First-principles data

orthorhombic Ag<sub>2</sub>PdO<sub>2</sub> (space group No. 71); r²SCAN+SOC; spin-orbit-induced spin splitting in the valence band 0.00 meV; coefficient α of the SOC-induced valence-band spin splitting 0.00 eV Å; conduction band spin-splitting energy 0.00 meV; conduction-band spin-splitting coefficient α 0.00 eV Å
Rb8I4Br3Cl (space group R-3m); r²SCAN+rVV10; average volume per atom 43.5 Å3/atom